Within transition-state theory on rev-vdW-DF2//r2SCAN+rVV10 (no better than guessing on published processes), the initial uptake of HfCl4 after the inhibitor benzaldehyde (100 Pa; a layer with a one-molecule gap in each cell wherever it stays) on bare W(110) versus amorphous Si₃N₄ with 4.3 NH₂ and 4.3 NH per nm² (precursor partial pressure 10 Pa) (remark: this method missed its lab check on sticking probabilities; first steps on ideal surfaces, not a film's selectivity; one patch of a glass that a learned potential made; the slab has a lower form; this approach missed its lab check on selectivity; uptake on Si3N4 may be too high; uptake on W(110) may be too high) is found to have a log10[uptake rate on W(110) / uptake rate on Si₃N₄] at 150 °C of 0.0, a log10[uptake rate on W(110) / uptake rate on Si₃N₄] at 250 °C of 0.0 and a log10[uptake rate on W(110) / uptake rate on Si₃N₄] at 350 °C of 0.0.